In₄GaP₄Sb in #44
functional: PBEsol
modulus of rigidity (Hill average): 29.69 GPa
VRH Young's modulus: 76.92 GPa
Voigt-Reuss-Hill Poisson ratio ν_VRH: 0.295
HV (empirical estimate): 4.484 GPa
speed of sound (longitudinal, polycrystalline): 4.537 km/s
transverse acoustic velocity vT in polycrystalline form: 2.445 km/s

Rb2ScSbTe4 in P2/m
functional: PET-OMAD-S+D3(BJ) (machine-learned potential)
modulus of rigidity (Hill average): 20.50 GPa
VRH Young's modulus: 51.40 GPa
highest zone-center phonon frequency of the computed cell: 216.5 1/cm
Voigt-Reuss-Hill Poisson ratio ν_VRH: 0.254
speed of sound (longitudinal, polycrystalline): 3.400 km/s
transverse acoustic velocity vT in polycrystalline form: 1.954 km/s

intermetallic Ba₂RhPdGa in #129
functional: PET-MAD-S 1.6 (machine-learned potential)
modulus of rigidity (Hill average): 18.26 GPa
VRH Young's modulus: 46.42 GPa
elastic constant C11: 73.05 GPa
elastic constant C12: 27.82 GPa
elastic constant C13: 15.44 GPa
elastic constant C33: 50.02 GPa

zinc thallium selenide Zn₃Tl₂Se₆ in #146
functional: PET-OMat-S+D3(BJ) (machine-learned potential)
modulus of rigidity (Hill average): 19.27 GPa
VRH Young's modulus: 49.81 GPa
elastic constant C11: 73.01 GPa
elastic constant C12: 33.04 GPa
elastic constant C13: 17.57 GPa
elastic constant C33: 78.05 GPa